Calculated properties

crystal  symmetry  system  theory  remark  result
AgIn8  I4/mmm  (100) surface, 14.7 Å film  HSE06  doubtful: it includes the strain energy of another functional's geometry  surface energy σ 0.44 J/m²
LaSc2Rh9  C2/m  Co substituting for Rh (12-fold site), 1 in 27  WC  doubtful: it includes the strain energy of another functional's geometry  energy of substitution 0.42 eV
LaTiPt2Zn  I-4m2, #119  -  PBEsol+DMFT  -  largest persistent d-electron local moment in the paramagnet 0.328 Bohr magnetons; largest unscreened (instantaneous) d-shell local moment 1.645 Bohr magnetons; m*/m_band 1.162
NiCu6Ru2  Immm, #71  -  PBEsol+DMFT  -  largest persistent d-electron local moment in the paramagnet 0.492 Bohr magnetons; largest unscreened (instantaneous) d-shell local moment 1.565 Bohr magnetons; m*/m_band 1.417
Pd4Au2Cu5  C2/m, #12  (100) surface, 19.2 Å film  HSE06  -  computed E_gap 0.00 eV
K2HgGeSe4  I-42m  -  r2SCAN  -  me* 0.45 m_e
Tl2ZnSnSe4  I-42m, #121  (100) surface, 8.0 Å film  HSE06  -  computed Eg (direct) 1.700 eV
Cs2Cd2SPo2  C2/m, #12  (010) surface, 11.8 Å film  PBEsol  -  ionisation energy 4.53 eV
NaCaP  F-43m, #216  (110) surface, 14.2 Å film  TASK  -  computed Eg (direct) 2.791 eV
TaNbN  P21/m, #11  -  r2SCAN  -  unit-cell parameter a 4.849 Å; lattice parameter b 3.104 Å; c lattice constant 5.402 Å; density 11.76 g cm⁻³; average nearest-neighbor distance 2.160 Å; lattice angle β of the conventional cell 90.12 °
Y6Rh5Cu  Cmmm, #65  (010) surface, 14.3 Å film  HISS  -  computed E_gap 0.00 eV
TaW4Mo  P21/m, #11  neutral tungsten antisite on the tantalum site (W_{Ta}), 24-atom cell  HSE06  -  mean density of states in a window of roughly ±0.4 eV centred on EF 0.312 states/eV per atom
Rb2LiIrH6  P-3m1, #164  -  revTPSS  -  me* 1.08 m_e
Hf2Sb  I4/mmm  (001) surface, 14.2 Å film  PBEsol  -  workfunction 4.16 eV
Hf2RuRh  Fm-3m, #225  -  HSE06  doubtful: it includes the strain energy of another functional's geometry  formation energy per atom -0.96 eV atom⁻¹
TaWMo  I4mm, #107  (110) surface, 13.5 Å film  HSE06  doubtful: it includes the strain energy of another functional's geometry  surface energy σ 3.36 J/m²
La2Sc2Ge2N  I4/mmm, #139  (100) surface, 4.4 Å film  PBEsol  -  computed E_gap 0.00 eV
Sc2ZnGa  -  (110) slab, about 9 Å thick, with Al for the outermost Ga  r2SCAN  -  mean density of states in a window of roughly ±0.2 eV centred on EF 0.864 states/eV per atom
Mg2Pt5Au  Pbam, #55  -  HSE06  -  mean density of states in a window of roughly ±0.4 eV centred on EF 0.592 states/eV per atom
Pb2Sn2S3Se  P4mm  (110) surface, 14.7 Å film  HISS+SOC  -  ionisation energy 4.41 eV
RuIr2Co  P4/mmm, #123  (110) surface, 3.8 Å film  HSE06  doubtful: it includes the strain energy of another functional's geometry  surface energy σ 2.89 J/m²
CaMn2NP  Cmcm, #63  (100) surface, 7.1 Å film  PBEsol  -  workfunction 3.77 eV
PdCuAg5Au  Fmm2, #42  -  r2SCAN  -  mean atomic volume 16.3 Å3/atom
Sc2Zn  I4/mmm, #139  -  PET-OMat-S (machine-learned potential)  -  formation energy per atom -0.23 eV atom⁻¹
In4Al2P3As3  Pmm2, #25  sulfur dopant on a phosphorus site (S_{P}) (site 2 of 3), 1 in 6  MS-B86bl  doubtful: it includes the strain energy of another functional's geometry  energy of substitution 0.60 eV
HfFeGe  P4/nmm, #129  neutral iron antisite on the germanium site (Fe_{Ge}), 24-atom cell  r2SCAN  -  mean radial shift ⟨Δr⟩ of the defect's first neighbours (negative if inward) 0.035 Å; maximum atomic displacement in the host lattice 0.390 Å
InGa5P4As2  Cm, #8  cadmium dopant on a gallium site (Cd_{Ga}) (site 4 of 5), 1 in 15  HSE06  -  computed largest energy gap near the Fermi level 1.520 eV; computed gap between the highest occupied and lowest unoccupied levels 0.000 eV
TaW7  P-4m2, #115  -  SG4  -  mean density of states in a window of roughly ±0.4 eV centred on EF 0.495 states/eV per atom; ΔH_mix from the Pm-3n end members Ta and W -24.17 meV per atom
Ga2AlP2As  P3m1, #156  carbon dopant on a phosphorus site (C_{P}) (site 3 of 4), 1 in 12  r2SCAN  doubtful  energy of substitution 3.06 eV
LiScAuAl  F-43m  -  SCAN  -  me* 0.75 m_e
TiNb2TaC4  P4/mmm, #123  -  PBEsol  -  mean density of states in a window of roughly ±0.4 eV centred on EF 0.343 states/eV per atom
ScTi2PtN  I4/mcm  neutral Pt vacancy, 30-atom cell, from the pure elements  r²SCAN+SOC  doubtful: it includes the strain energy of another functional's geometry  ΔEf 4.53 eV